Computed values

At the PBEsol level, rhombohedral iron(III) sulfide (Fe₂S₃) (space group R3̄c) shows a formation energy of -0.58 eV/atom.
At the AM05 level, triclinic Bi₉Se₄S₂ (space group P1̄) (remark: doubtful: it includes the strain energy of another functional's geometry) shows a formation energy of -0.20 eV/atom.
At the HSE06 level, trigonal Hg₂TlRbSb₂ (space group P3̄m1) shows a formation energy of -0.21 eV/atom.
According to MACE-MPA-0+D3(BJ) (machine-learned potential), triclinic Th₂NAsO (space group P1) has a formation energy of -2.40 eV/atom.
According to PET-OMat-S (machine-learned potential), Ga7P4Sb3 (space group R3m) has a formation energy of -0.22 eV/atom.
According to optPBE-vdW, monoclinic Cu₄PtCo₃ (space group P2/m) (remark: doubtful: it includes the strain energy of another functional's geometry) has a formation energy of 0.09 eV/atom.
At the LDA level, tetragonal CaCu₂GeSe₄ (space group I4̄2m) (remark: doubtful: it includes the strain energy of another functional's geometry) shows a formation energy of -0.59 eV/atom.
According to r2SCAN, cubic CuCoRu₆ (space group Pm3̄) has a formation energy of 0.42 eV/atom.
According to r2SCAN+rVV10, AgGaS2 (space group P3m1) has a formation energy of -0.56 eV/atom. Experimentally, AgGaS2 (I-42d) has a formation enthalpy of -302.8 kJ/mol (298 K, EMF).
At the PET-OMat-S (machine-learned potential) level, BaHfSe3 (space group P63/mmc) shows a formation energy of -1.59 eV/atom.
At the SevenNet-l3i5 (machine-learned potential) level, trigonal FeYKCl₆ (space group P312) shows a formation energy of -1.74 eV/atom.
According to RPA@r2SCAN, trigonal carbon disulfide (CS₂) (space group P3̄m1) has a formation energy of 1.45 eV/atom.
At the LDA level, rhombohedral Zn₂Cu₂Pd (space group R3̄m) shows a formation energy of -0.23 eV/atom.
At the SevenNet-0 (machine-learned potential) level, Hf3Nb2C3N2 (space group I4/mmm) shows a formation energy of -1.17 eV/atom.
According to r2SCAN+rVV10, C7H6N4O (space group P-1) has a formation energy of 0.08 eV/atom.
At the r2SCAN level, orthorhombic Al₄CuNiIr₂ (space group Amm2) shows a formation energy of -0.75 eV/atom.
According to PBEsol, Chevrel-phase Mo₆US₈ has a formation energy of -0.90 eV/atom.
According to PBEsol, cubic NbCoSr₂O₆ (space group Fm3̄m) has a formation energy of -2.60 eV/atom.
According to HSE06, monoclinic Lu₆CN₂ (space group C2/m) has a formation energy of -0.94 eV/atom.
According to PBEsol+D3(BJ), tetragonal Cu₄U₂Sb₅ (space group I4/mmm) has a formation energy of -0.09 eV/atom.
At the PBEsol level, orthorhombic CaSiOSe₂ (space group P2₁2₁2₁) shows a formation energy of -1.77 eV/atom.
According to r2SCAN+rVV10, TiSe2 (space group Pnma) has a formation energy of -1.25 eV/atom.
According to r2SCAN, orthorhombic Al₅Ir₆Si (space group Cmmm) has a formation energy of -0.89 eV/atom.
According to r2SCAN, orthorhombic Co₂La₂O₅ (space group Pbam) has a formation energy of -2.53 eV/atom.